With SevenNet-0 (machine-learned potential), we obtain for Ba2TiPbO6 [P4mm] a B0 of 99 GPa.
With PET-OMAD-S (machine-learned potential), we obtain for Zn3CdTeSe3 [R3m] a B0 of 56 GPa.
Calculations on γ-CuBr [F-43m] with DFT-PBEsol yield a B0 of 54 GPa. As measured, it has a bulk modulus of 38.7 GPa.
Calculations on PtInGa [F-43m] with PET-OMat-S (machine-learned potential) yield a B0 of 85 GPa.
Calculations on In4AlGaPAs5 [Cm] with SevenNet-l3i5 (machine-learned potential) yield a B0 of 55 GPa.
Calculations on ordered HfTe0.5Se1.5 [P-3m1] with PBE+D3(BJ) yield a B0 of 33 GPa.
With PET-OMAD-S (machine-learned potential), we obtain for ordered In0.5Ga0.5P0.5As0.5 [Pm] a B0 of 64 GPa.
With SevenNet-l3i5+D3(BJ) (machine-learned potential), we obtain for HfZrSiGeO8 [I-4m2] a B0 of 212 GPa.
With MACE-MPA-0 (machine-learned potential), we obtain for HfTa2C3 [I4/mmm] a B0 of 343 GPa.
With DFT-PBE, we obtain for β-Sn3N4 a B0 of 107 GPa. Experimentally, Sn3N4 (γ, spinel, Fd-3m) has a bulk modulus of 149 GPa (equation of state).
With MACE-MPA-0+D3(BJ) (machine-learned potential), we obtain for ScInTa2O8 [P2] a B0 of 171 GPa.
Calculations on V2RuIrO8 [P2/m] with PET-OMat-S (machine-learned potential) (remark: doubtful: it relaxed to a cell whose proportions differ from the given one's by over 8%) yield a B0 of 221 GPa.